Calculated properties

Calculations on Fe 4-mer on clean Si(100) reconstructed p(2×2) with buckled dimers (lowest form found, unreacted with the surface) with r2SCAN+rVV10 (remark: this method missed its lab check; an atom lies within the surface; the lowest form lies wholly beneath the top layer; rests on an intact structure that is metastable against reacting with the surface; its magnetic state differs between methods; the flat form isn't level) yield a per-atom energy with the bulk metal as zero of 0.86 eV and a binding energy per atom relative to free atoms (positive = bound) of 4.02 eV.